With ωB97X-D3(BJ), we obtain for gaseous Al(O2CH)3⁻ (doublet, rearranged, anion of: tris(formato)aluminium) (remark: the ion is at best metastable) a stockholder (Hirshfeld) charge on Al of 0.64 e and a Hirshfeld spin population on the Al atom of 0.04. Calculations on gaseous AlMe2(acac)⁺ (doublet, cation of: (acetylacetonato)dimethylaluminium) with ωB97X-D3(BJ) yield a stockholder (Hirshfeld) charge on Al of 0.62 e, a least positive q_Hirshfeld on one Me ligand of -0.05 e, a most positive Hirshfeld ligand charge q(CH3) of 0.25 e, a net charge on the acac moiety from Hirshfeld population analysis of 0.17 e, a Hirshfeld spin population on the Al atom of 0.11 and a lowest methyl ligand spin population (Hirshfeld) of 0.12. With ωB97X-D3(BJ), we obtain for gaseous AlCl2(Me-amd)⁻ (doublet, anion of: dichloro(N,N'-dimethylacetamidinato)aluminium) (remark: the ion is at best metastable) a stockholder (Hirshfeld) charge on Al of 0.44 e, a q_Hirshfeld per Cl atom of -0.34 e, a Hirshfeld charge on the N,N'-dimethylacetamidinato ligand of -0.76 e, a Hirshfeld spin population on the Al atom of 0.05, a Hirshfeld spin population on each Cl atom of 0.00 and a Hirshfeld spin population on the N,N'-dimethylacetamidinato ligand of 0.94. Calculations on gaseous Al(NMe2)2 (name: bis(dimethylamido)aluminium) with ωB97X-D3(BJ) yield a stockholder (Hirshfeld) charge on Al of 0.38 e, a net Hirshfeld charge of each dimethylamido group of -0.19 e, a Hirshfeld spin population on the Al atom of 0.81 and a Hirshfeld spin population per dimethylamido ligand of 0.09. With ωB97X-D3(BJ), we obtain for gaseous AlH3(SMe2) (name: (dimethyl sulfide)trihydridoaluminium) a stockholder (Hirshfeld) charge on Al of 0.23 e, a Hirshfeld atomic charge of each terminal H bound to the Al centre of -0.19 e and a Hirshfeld charge on the dimethyl sulfide ligand of 0.33 e. With ωB97X-D3(BJ), we obtain for gaseous AlBr⁻ (doublet, anion of: aluminium monobromide) a stockholder (Hirshfeld) charge on Al of -0.54 e, a stockholder (Hirshfeld) charge on Br of -0.47 e, a Hirshfeld spin population on the Al atom of 0.92 and a Hirshfeld spin population on the Br atom of 0.08. With ωB97X-D3(BJ), we obtain for gaseous AlBr3(CO)⁻ (doublet, anion of: tribromo(carbonyl)aluminium) a stockholder (Hirshfeld) charge on Al of 0.30 e, a lowest net atomic charge on Br from Hirshfeld population analysis of -0.32 e, a highest net charge on an individual bromine atom from Hirshfeld population analysis of -0.30 e, a Hirshfeld (stockholder) charge of bound CO of -0.37 e, a Hirshfeld spin population on the Al atom of 0.14 and a lowest Hirshfeld spin population (N_α − N_β) on one Br atom of 0.01. With ωB97X-D3(BJ), we obtain for gaseous AlH(AsH3) (name: (arsine)hydridoaluminium) (remark: the neutral has a lower form) a stockholder (Hirshfeld) charge on Al of 0.05 e, a partial charge (Hirshfeld) of the lone H on central Al of -0.21 e and a Hirshfeld charge on the arsine ligand of 0.16 e. Calculations on gaseous AlF⁺ (doublet, cation of: aluminium monofluoride) with ωB97X-D3(BJ) yield a stockholder (Hirshfeld) charge on Al of 1.21 e, a stockholder (Hirshfeld) charge on F of -0.21 e, a Hirshfeld spin population on the Al atom of 0.93 and a Hirshfeld spin population on the F atom of 0.07. Calculations on gaseous Al(OiPr)2⁻ (singlet, anion of: diisopropoxoaluminium) with ωB97X-D3(BJ) yield a stockholder (Hirshfeld) charge on Al of -0.10 e, a least positive Hirshfeld charge on one isopropoxo ligand of -0.45 e and a most positive Hirshfeld charge on one isopropoxo ligand of -0.44 e. Calculations on gaseous AlH(OH)⁺ (singlet, cation of: hydrido(hydroxo)aluminium) with ωB97X-D3(BJ) yield a stockholder (Hirshfeld) charge on Al of 1.11 e, a partial charge (Hirshfeld) of the lone H on central Al of -0.01 e and a Hirshfeld charge on the OH ligand of -0.10 e. With ωB97X-D3(BJ), we obtain for gaseous AlBr2⁻ (singlet, anion of: aluminium dibromide) a stockholder (Hirshfeld) charge on Al of -0.13 e and a q_Hirshfeld per Br atom of -0.43 e.